{"formula": "sapphire (aluminum(III) oxide)", "case": "Co in an interstitial position (Co_i), charge +2, spin 3/2, about Ci symmetry, nucleus: Co with 6 O at 1.98 to 1.99 Å and 2 Al at 2.25 Å, part of the defect and with the most spin", "xc": "PBEsol on HSE06 geometries", "remark": "not checked against measurements; the sign means little, as η is near 1", "quadrupole coupling eQVzz/h of ⁵⁹Co [MHz]": 149}
{"formula": "elemental silicon", "case": "Co in an interstitial position (Co_i), charge 0, spin 1/2, about D3d symmetry, nucleus: Co with 6 Si at 2.33 Å, part of the defect and with the most spin", "xc": "DD-PBE0 on HSE06 geometries", "remark": "not checked against measurements; not HSE06's ground state", "quadrupole coupling eQVzz/h of ⁵⁹Co [MHz]": 200}